DFT results

SiHCl2 adsorbed on Si-terminated tetragonal MoSi2(112) precovered with 3.6 (Cp) per nm², in-plane cell area 1.65 nm²
functional: r²SCAN+rVV10//rev-vdW-DF2
remark: the same calculation in rev-vdW-DF2 missed its lab check on clean surfaces; the layer rearranges into a higher form than its reference, and a lower one may exist; an adsorbed state may be short-lived; the search may have missed a lower arrangement of the layer; the clean surface's cell may differ in width
change in adsorption energy relative to the clean surface (positive = weaker binding): 1.13 eV

cubic boron nitride (space group F-43m, #216), N_B center, spin-polarized, total moment 1 μB at charge state -1 and 0 μB at charge state -2, not the lowest-energy structure but a metastable one at charge state -2
functional: HSE06
(1−/2−) charge transition level above the VBM: 5.42 eV
(1−/2−) charge transition level below the CBM: 0.36 eV